Compound & Symmetry & System & Method & Result \\
\hline
TiNb5 & Cmmm & at 7.5 GPa & LDA & density of states within about 0.2 eV of the Fermi level 1.532 states/eV per atom \\
tetragonal HfAu₄ & I4/m & - & HISS & density of states within about 0.2 eV of the Fermi level 0.167 states/eV per atom \\
tetragonal Ta₃Mo₂Co & P4/mmm & - & LAK & density of states within about 0.2 eV of the Fermi level 0.731 states/eV per atom \\
Mo2Rh & I4/mmm & - & PBEsol & density of states within about 0.2 eV of the Fermi level 0.502 states/eV per atom; mean Fermi velocity 6.097 10⁵ m/s; Drude plasma energy (mean over directions) 6.470 eV; Drude plasma energy (in the basal plane) 6.795 eV; Drude plasma energy (along c) 5.767 eV; resistivity times mean free path, ρλ (mean over directions) 9.269 10⁻¹⁶ Ω m² \\
hexagonal ZrNiAuAl & P6̄m2 & - & HSEsol & density of states within about 0.2 eV of the Fermi level 0.401 states/eV per atom \\
monoclinic Pd₂SiGe₂ & Cm & - & BEEF-vdW & density of states within about 0.2 eV of the Fermi level 0.410 states/eV per atom \\
trigonal TiTaHfRu₃ & P3m1 & fixed TiTaNbRu₃ cell & SOGGA & density of states within about 0.2 eV of the Fermi level 0.579 states/eV per atom \\
tetragonal AlZr & P4/nmm & - & LAK & density of states within about 0.2 eV of the Fermi level 0.837 states/eV per atom; mean Fermi velocity 4.077 10⁵ m/s \\